[r2SCAN+U] ZnNiMoO(PO₄)₂ [Pnma, no. 62]: conduction-band density-of-states effective mass = 7.8 m_0, 300 K effective density of conduction-band states NC = 5.5e+20 per cm³, energy distance to the next-lowest conduction band with the same spin orientation = 0.00 eV, separation between the spin-up and spin-down conduction band minima = 0.61 eV, effective mass (holes) = 2.5 m_0, hole DOS mass mdh = 2.8 m_0
[r2SCAN+rVV10 shifted to the HSE06 gap] C₈H₅NO₆ [C2/c, no. 15]: refractive index at 45° from [001] at a wavelength of 589 nm = 1.58, real part of the refractive index at 589 nm with the electric field 35° off the a axis = 1.88, b-axis refractive index at 589 nm = 1.89
[r²SCAN] Ti₃NbIn₂ [Cmmm, no. 65]: reflectance at 450 nm = 51 %, reflectance at 550 nm = 55 %, reflectance at 633 nm = 57 %, reflectance at 650 nm = 58 %
[r²SCAN] K₂Dy(CO₃)(PO₄) [P2₁/m, no. 11]: CBM effective mass = 0.60 m_0
[r2SCAN+rVV10] C2H2BNF4 [P21]: energy above the hull (EAH) = 282 meV/atom, cohesive energy (E_coh) = 4.88 eV per atom, crystallographic density Dx = 1.99 g cm⁻³
[r2SCAN+rVV10] C₈H₈BF₂LiN₂O₄ [P2₁/m, no. 11]: avg. Bader charge (Li) = 0.92 e, avg. Bader charge (B) = 2.47 e, avg. Bader charge (C) = 0.71 e, avg. Bader charge (O) = -1.29 e, avg. Bader charge (N) = -1.38 e, avg. Bader charge (H) = 0.07 e
[r²SCAN] Ac₂ClF₅ [Immm, no. 71]: volume per atom = 19.3 Å3/atom
[r²SCAN] Sr₃AgAu₂ [Cmmm, no. 65]: mean atoms-in-molecules (AIM) basin volume for Sr = 20.1 Å³, mean atoms-in-molecules (AIM) basin volume for Ag = 34.6 Å³, mean atoms-in-molecules (AIM) basin volume for Au = 37.0 Å³